DFT results

- rearranged hydroxylated h-La2O3(0001) (OH-terminated) + 5.0 adsorbed HCl/nm², A = 1.20 nm² per surface cell: r2SCAN+rVV10 (remark: a rebuilt layer, which a real surface needn't reach) mean q_Bader(La) before modification, lifted surface La bonded to 3 added Cl atoms 2.15 e, mean net Bader charge after modification, lifted surface La atoms bonded to 3 added Cl atoms 2.15 e, mean d(La–O) of intact back bonds before modification (lifted surface La bearing 3 added Cl) 2.470 Å, mean interatomic distance r(La–O) in the modified structure for intact back bonds of outward-displaced surface La coordinated by 3 added Cl 2.510 Å
- rearranged, initially bare monoclinic HfO2(001) surface at an adsorbed HCl coverage of 8.5 nm⁻², A = 1.05 nm² per surface cell: r2SCAN+rVV10 (remark: a rebuilt layer, which a real surface needn't reach) initial mean Bader charge of surface Hf later bonded to 1 added Cl 2.66 e, mean QTAIM (Bader) atomic charge of surface Hf in the modified surface, 1 added Cl attached 2.71 e, mean Hf–O back-bond length before modification, for back bonds that stay intact, surface Hf bonded to 1 of the added Cl 2.116 Å, final mean length of surviving Hf–O back bonds at surface Hf coordinated by 1 added Cl 2.113 Å